Task: estimate the r2SCAN+D3(BJ) result for Zr6AuAg [I4/mmm, #139].
Answer: DOS near E_F (about ±0.2 eV) 0.745 states/eV per atom